Simulation summary

With rev-vdW-DF2, we obtain for Sc2Se2S (R3m) an electron effective mass of 0.66 m_e.
Calculations on rhombohedral UCdO4 (+3% biaxial strain in the (0001) plane) with DFT (r2SCAN) yield an electron effective mass of 3.58 m_e.
With EV93, we obtain for Au2HgSiSeTe3 (P1) (remark: doubtful) an electron effective mass of 0.37 m_e.
Calculations on pavonite (AgBi3S5) (+3% biaxial strain in the (100) plane) with DFT (PBEsol) (remark: doubtful: the gap is so narrow that the bands may be inverted) yield an electron effective mass of 0.23 m_e.
With GLLB-SC, we obtain for the thallium gallium fluoride TlGaF6 (R-3) (+1.5% biaxial strain in the (0001) plane) an electron effective mass of 0.66 m_e.
Calculations on the lanthanum indium sulfide LaInS2 (R-3m) (at 0.5 GPa) with DFT (r2SCAN) yield an electron effective mass of 1.49 m_e.
Calculations on BeZnSi2P4 (Aem2) with DFT (r2SCAN) (remark: doubtful: the gap is so narrow that the bands may be inverted) yield an electron effective mass of 0.37 m_e.
With WC, we obtain for the lithium silver bismuth chloride LiAg2BiCl6 (R3) an electron effective mass of 1.05 m_e.
With DFT (r2SCAN), we obtain for Ruddlesden-Popper Sr2SnO4 (I4/mmm) (at 6 GPa) an electron effective mass of 0.37 m_e.
In the lab, unstrained CdSnP2 (chalcopyrite, I-42d) shows an electron mass of 0.036 m_e (300 K). With DFT (r2SCAN), we obtain for chalcopyrite CdSnP2 (I-42d) (+1.8% shear strain between [110] and [001]) an electron effective mass of 0.07 m_e.
With DFT-LDA, we obtain for GaB3N4 (Imm2) (at 8 GPa) an electron effective mass of 0.36 m_e.
Calculations on the lanthanum palladium oxide La4PdO7 (C2/m) (-4.5% uniaxial strain along [100]) with DFT (r2SCAN) (remark: doubtful) yield an electron effective mass of 0.48 m_e.
With r²SCAN+rVV10, we obtain for Ge2ZnO3 (P21/m) (on the lattice of Sn2ZnO3) an electron effective mass of 0.78 m_e.
With hybrid DFT (HSE06), we obtain for cubic Cs2AgBiCl6 (-1.5% biaxial strain in the (001) plane) an electron effective mass of 0.37 m_e.
Calculations on the barium lead hafnium oxide BaPbHf2O6 (Pmm2) with vdW-DF-cx yield an electron effective mass of 0.92 m_e.
With DFT (r2SCAN), we obtain for the copper cadmium gallium telluride CuCd2GaTe4 (Pmn21) an electron effective mass of 0.08 m_e.
With hybrid DFT (HSE06), we obtain for MgCdC2N4 (R-3m) an electron effective mass of 0.81 m_e.
In the lab, P (black phosphorus, Cmce) shows an electron mass of 0.362 m_e (single crystal, cyclotron mass, field perpendicular to ab plane, 1.3-3.2 meV, cyclotron resonance). With r²SCAN+D3(BJ), we obtain for P (R-3m) an electron effective mass of 0.44 m_e.
When Kr (solid, Fm-3m) is measured, the electron mass is 0.5 m_e (from Wannier series of methyl iodide impurity, impurity absorption spectra). With rVV10, we obtain for Kr (Fm-3m) an electron effective mass of 0.43 m_e.
Calculations on BaSrZrTiO6 (F-43m) (+4.5% uniaxial strain along [001], other dimensions held) with GLLB-SC yield an electron effective mass of 0.87 m_e.
Calculations on the thallium mercury tin sulfide Tl2HgSnS4 (C2) (on the lattice of Cs2HgSnS4) with DFT (PBEsol) (remark: doubtful) yield an electron effective mass of 0.52 m_e.
Calculations on Ag2ScAlSTe3 (P1) (on the lattice of Ag2AlGaSTe3) with DFT (r2SCAN) (remark: doubtful) yield an electron effective mass of 0.76 m_e.
With OFR2, we obtain for YAuOS (Cmme) (+1% biaxial strain in the (001) plane) an electron effective mass of 1.17 m_e.
Calculations on In2SeS (P-6m2) (+1% biaxial strain in the (0001) plane) with r²SCAN+D3(BJ) yield an electron effective mass of 0.14 m_e.
Calculations on GeH3BrClF (Pnma) with rVV10 (remark: doubtful) yield an electron effective mass of 1.98 m_e.
Calculations on C6H8P2O4S (P21/m) with rVV10 yield an electron effective mass of 2.67 m_e.
With r²SCAN+D3(BJ), we obtain for S (C2/c) (at 6 GPa) an electron effective mass of 0.66 m_e.
Calculations on Y2OS2 (P4/nmm) (on the lattice of Bi2OS2) with HSE06+D3(BJ) yield an electron effective mass of 0.39 m_e.
Calculations on Al6As5Sb (Pm) with DFT (r2SCAN) yield an electron effective mass of 0.28 m_e.
With DFT (r2SCAN), we obtain for LaScO2Se (Cmcm) (remark: doubtful) an electron effective mass of 0.66 m_e.
With SCAN, we obtain for the potassium yttrium indium chloride KYIn2Cl6 (R3) (+4.5% shear strain between [1-100] and [0001]) (remark: doubtful) an electron effective mass of 0.96 m_e.
Calculations on the indium gallium aluminum phosphide In4Ga3AlP8 (P-4m2) with r²SCAN+rVV10 yield an electron effective mass of 0.13 m_e.